Se2 Sn1 Te2 Ti1 (space group P2/m), Sn_i^0 center, supercell of 24 atoms / OFR2 / DOS near EF (about ±0.4 eV) 0.388 states/eV per atom
Y4Co3Ga (space group Pmm2) / r²SCAN (remark: doubtful) / atomic volume 22 A^3/atom